Simulation summary

At the PET-OMAD-S (machine-learned potential) level, CaPt$_{2}$TiY [I$\bar{4}$m2, No. 119] (remark: without LO-TO splitting) shows a top optical phonon of 243 cm⁻¹.
At the r2SCAN+D3(BJ) level, GeO$_{4}$Si [I$\bar{4}$, No. 82] shows a volume of 14.9 Å³ per atom.